Calculated properties

HSE06 on r2SCAN+rVV10 geometries gives Gd-doped monoclinic HfO2 (P21/c) with Gd on 6.25% of cation sites and charge-compensating vacancies on 1.56% of O sites (in-plane lattice fixed to the polar phase's (001) plane at 0% biaxial strain, most stable orientation of this phase, one Hf30Gd2O63 special quasirandom structure) (remark: not checked against measurements; 4f levels left out) a highest filled level relative to the polar Pca21 film's (aligned at the anions) of -0.05 eV and a lowest empty level relative to the polar Pca21 film's (aligned at the anions) of 0.50 eV.